Simulation summary

Within transition-state theory on rev-vdW-DF2//r2SCAN+rVV10, the reaction [C4H11N]* + HfCl4 → [C4H11N]·HfCl4* at a full inhibitor layer of butylamine (bound by BuNH2 → C4H11N*; 1.7 per nm²) on a-Si<sub>3</sub>N<sub>4</sub> with 4.3 NH<sub>2</sub>/nm² and 4.3 NH/nm² (1.16 nm² cell, gas at 10 Pa) (remark: not checked against measurements; an unconfirmed saddle; its edge-sharing tetrahedra may be unusually reactive; one patch of a glass that a learned potential made; the reference layer relaxed to a lower form; the slab has a lower form; with estimated vibrations) is found to have a log10 of the rate constant of the reaction from the adsorbed state in s⁻¹ (250 °C) of -1.2.
The reaction O-H* + HfCpCl3 → O-Hf(C5H5)Cl2* + HCl (HfCpCl3 = trichloro(cyclopentadienyl)hafnium) on amorphous HfO2 with 6.7 OH per nm² (1.19 nm² cell, gas at 10 Pa) was studied in transition-state theory on ωB97M-V//r2SCAN+rVV10 (remark: r2SCAN+rVV10 missed its lab check on sticking probabilities; from a constrained structure, not a true saddle; one patch of a glass that a learned potential made; with estimated vibrations), where its log10 of the rate constant of the reaction from the adsorbed state in s⁻¹ (250 °C) equals -0.3.
The reaction HfCl4 → HfCl4* (between the inhibitors) at a full inhibitor layer of 3-hexyne (bound by hexyne + H* → C6H11*; 2.7 per nm²) on amorphous TiO2 with 4.1 OH per nm² (1.46 nm² cell, gas at 10 Pa) was studied in transition-state theory on HSE06-D3(BJ)//r2SCAN+rVV10 (remark: not checked against measurements; a lower path may exist; from a constrained structure, not a true saddle; one patch of a glass that a learned potential made; the top may be a constrained point on the way into the layer; with estimated vibrations), where its log10 of the rate constant of the reaction from the adsorbed state in s⁻¹ (250 °C) equals -4.7.
Within transition-state theory on optB88-vdW//r2SCAN+rVV10, the reaction SiMe(NMe2)3 → SiMe(NMe2)2* + NMe2* (SiMe(NMe2)3 = tris(dimethylamino)(methyl)silane) on bare Cu(111) slab (0.88 nm² cell, gas at 10 Pa) (remark: r2SCAN+rVV10 missed its lab check on sticking probabilities; crowded by its periodic images; with estimated vibrations) is found to have a log10 of the rate constant of the reaction from the adsorbed state in s⁻¹ (250 °C) of 0.1.